Computed values

| Crystal | Case | Method | Remark | In 3d BE shift vs. the defect-free film's In mean (average of 16 In sites) [eV] | Lowest In 3d binding energy shift among 16 In sites with respect to the In average in the defect-free film [eV] | In 3d binding energy minus its mean over In atoms in the defect-free film, highest of 16 sites where the atom in question is In [eV] | ΔE$_{B}$(In 3d) relative to the In average in the defect-free film (mean of the 4 sites coordinated to 3 O) [eV] | ΔE$_{B}$(In 3d) relative to the In average in the defect-free film (mean of the 4 sites coordinated to 4 O) [eV] | ΔE$_{B}$(In 3d) relative to the In average in the defect-free film (mean of the 4 sites coordinated to 5 O) [eV] |
|---|---|---|---|---|---|---|---|---|---|
| amorphous InGaZnO$_{4}$ quenched at 3 K/ps | metal with a share of the trapped electrons at an O vacancy holding one H (charge -1; with two electrons trapped on metals) | LAK ΔSCF on r2SCAN geometries | not checked against measurements; a learned potential made the glass; without the cell's charged background, about 0.2 eV higher per unit of positive charge; some sites may ionize in a larger cell; some sites include a lasting rearrangement of the glass; most sites are probably less stable than at charge +1 | -0.34 | -0.60 | 0.02 | -0.24 | -0.43 | -0.50 |